Y on Mo's site beside a vacancy of Se in free-standing monolayer 2H-MoSe2 / r²SCAN+rVV10 (remark: not checked against measurements) / complex binding energy for neutral defects (isolated defects minus complex) 0.75 eV
Mo [Im-3m], Al-Cl pair (Al on Mo's site and Cl on Mo's site), 108-site supercell, 3.07 Å apart, on lattice sites 2.73 Å apart, sharing no host neighbours / r2SCAN (remark: this method missed its lab check on indium's pairs in Cu and Ag; may not be converged with the k-mesh) / binding energy E$_{b}$ (positive values indicate an attractive interaction) -0.059 eV
rearranged form of amorphous Al2O3 with F, then modified (O replaced by 2 F: 0.9 per nm²), recoil ejection of AlF from the surface, kick along the outward normal to the group AlF as a whole with ligands that it shared with its neighbours, which has 3 Al-O, 1 Al-F and 1 F-Al bonds to the surface and whose Al lies 3.95 Å below the highest atom, 1.11 nm² cell at 0 K, one trajectory after a recoil of 27.5 eV / r²SCAN molecular dynamics (remark: a learned potential made the glass) / maximum pull-back force F$_{max}$(AlF) 13.45 eV/Å / Δz of AlF at F$_{max}$ 1.32 Å / angle of departure from the surface normal as the recoiling AlF comes clear 57 deg / in-plane centre-of-mass kinetic energy of the AlF group as it comes free 4.85 eV / rotation-vibration kinetic energy of the AlF fragment as it breaks free of the surface 0.09 eV / substrate kinetic energy as AlF escapes from the surface 2.80 eV
In$_{2}$O$_{3}$ in the amorphous phase, O atom (bonded to 3 In; 3.13 Å from the defect) at an O vacancy holding one H (charge -1; as H on metal; the missing O was bonded to 3 In; nearest metals In at 1.7 Å, In at 1.9 Å, In at 2.2 Å, In at 3.3 Å and In at 3.7 Å) / r2SCAN (remark: such values missed their lab check; a learned potential made the glass; the structure isn't a minimum in HSE06; it may ionize in a larger cell; metals trap two of the electrons, and in HSE06 such forms are almost never as stable as charge +1) / NQCC C_Q for ¹⁷O 4.85 MHz / EFG asymmetry parameter η 0.33